We ran PBEsol on AlNi3 (Pm-3m) (ordered fcc (L1_2), tensile axis ∥ [110], σ_ij = 0 except for the axial component) and found that its shortest interatomic distance d(Ni–Ni) at the highest stress for pairs that were neighbours before straining is 2.47 angstrom, its largest separation of initially neighboring nickel atoms at the highest stress reached is 2.68 angstrom, its shortest Ni–Al bond length at peak stress among bonds present in the unstrained crystal is 2.47 angstrom and its largest separation of initially neighbouring nickel and aluminum atoms at the highest stress reached is 2.68 angstrom.